Computed values

CoO2 (120) surface (Pnnm, #58) by r²SCAN -> surface energy 1.6 J/m²